Simulation summary

RaSrBiAsO6 (space group R3) by r2SCAN -> V/N 14.4 Å³/atom
BAl4PSb4 (space group R3m) by r2SCAN -> V/N 25.3 Å³/atom
NaCdGaTe3 (space group Cm) by r2SCAN -> V/N 35.0 Å³/atom
Ta4TiVN6 (space group P-6) by r2SCAN -> V/N 10.8 Å³/atom
ZnCd3P8 (space group P1) by PBEsol -> V/N 21.9 Å³/atom
ordered HgGeP1.5As0.5 (space group C2) by mBEEF -> V/N 22.8 Å³/atom
Ba3HfZrTiO9 (space group P3m1), +1% biaxial strain in the (0001) plane by r2SCAN -> V/N 14.2 Å³/atom
InRh2NiC (space group P4/mmm) by LDA -> V/N 12.4 Å³/atom